Simulation summary

When a Zn atom (bonded to 4 O; 3.58 Å from the defect) at an O vacancy holding one H (charge -1; as H on metal; the missing O was bonded to 2 Ga and 1 Zn; nearest metals Zn at 1.6 Å, Ga at 1.8 Å, Zn at 3.0 Å, Ga at 3.2 Å and Zn at 3.3 Å) in a-Ga-Zn-O (cation ratio Ga:Zn = 1:2) is calculated with LAK on r²SCAN geometries (remark: such values missed their lab check; a learned potential made the glass; metals trap two of the electrons, and in HSE06 such forms are almost never as stable as charge +1), the C_Q(⁶⁷Zn) is 19.1 MHz.